When V₂Mo₂Al₃ (#166) is calculated with HSE06, the calculated energy gap is 0.00 eV.
We ran GGA-PBEsol on Ta2VO6 (Cm) and found that its highest spin magnetic moment among all atomic sites is 2.098 Bohr magnetons.
When RbKSr₂I₆ (#146) is calculated with GGA-PBEsol, the calculated largest eigenvalue gap in the neighborhood of the Fermi level is 3.982 eV and the calculated HOMO-LUMO energy gap ΔEHL is 3.982 eV.
We ran r²SCAN on SnSiGe₄C₂ (#6) and found that its heat of formation is 0.57 eV/atom.
We ran r²SCAN on a substitutional Ga impurity at the Si site (10-fold site) in Ce₅Si₃ (#140) (1 in 12) and found that its total magnetization of the cell is 23 Bohr magnetons and its highest spin magnetic moment among all atomic sites is 1.039 Bohr magnetons.
When Cu₂SiSe₃ (#36) is calculated with vdW-DF3-opt1 (remark: doubtful: it includes the strain energy of another functional's geometry), the heat of formation is -0.24 eV/atom.
We ran optB88-vdW on a neutral Cu interstitial in IrCuB (Fdd2) (24-atom cell) and found that its D(E) averaged from about 0.4 eV below to about 0.4 eV above EF is 0.251 states/eV per atom.
We ran HSE06 on the (112̄0) MgCdTe₂ surface (#160) (6.9 Å film) and found that its mean nearest-neighbor separation is 2.762 Å, its slab thickness between the outermost nuclei is 5.005 Å and its shortest interatomic distance is 2.724 Å.
When Sn₂Se₃ (tin sesquiselenide) (#166) is calculated with GAM, the D(E) averaged from about 0.4 eV below to about 0.4 eV above EF is 0.434 states/eV per atom.
We ran r2SCAN+SOC on a substitutional In impurity at the Zn site in AuCu₄Zn₄ (#139) (1 in 12) (remark: doubtful: it includes the strain energy of another functional's geometry) and found that its substitutional energy is 0.55 eV.
When the (100) BaAuGe₂ surface (#63) (11.8 Å film) is calculated with r²SCAN, the E_vac − EF is 3.31 eV.
When Sr₃TiCr₂O₉ (#156) is calculated with GGA-PBEsol, the D(E) averaged from about 0.4 eV below to about 0.4 eV above EF is 0.378 states/eV per atom and the highest spin magnetic moment among all atomic sites is 1.393 Bohr magnetons.